Ir2NiSc3Sn3 in P-62m, In-for-Sn substitution (In_Sn), x_In = 16.7%; HISS; electronic density of states near the Fermi level (within about 0.4 eV): 0.263 states/eV per atom
BaLaPd2P2 in P-3m1, (11-20) surface, 4.2 Å film; r2SCAN; average nearest-neighbor distance: 2.552 Å; z_max − z_min of the slab's atomic positions: 2.474 Å; shortest interatomic distance: 2.309 Å
La2PoS2 in P-3m1, Bi-for-Po substitution (Bi_Po), 1 of 6 replaced; r2SCAN; lattice parameter along the a axis: 4.754 Å; c-axis lattice parameter: 8.017 Å; mean distance between the dopant and its 6 nearest neighbours: 3.511 Å; relative variation of the volume per atom: 0.227 %
Ti2Co in I4/mcm, (100) surface, 11.6 Å film; PBEsol; E_vac − EF: 3.2 eV
Ac2CoO6Sn in C2/m; r2SCAN (remark: not the ground state); maximum spin magnetic moment on a single atom: 2.629 Bohr magnetons
Ti6Ru7Al16 in Fm-3m; PBEsol; electronic density of states near the Fermi level (within about 0.4 eV): 0.758 states/eV per atom
Al2Mg2Se3Te2 in P-3m1, sheet, 2 layers thick; LDA; electron affinity (EA): 3.1 eV
Ba2SbSnP in P21/m; r2SCAN; mean atomic volume: 38 Å³/atom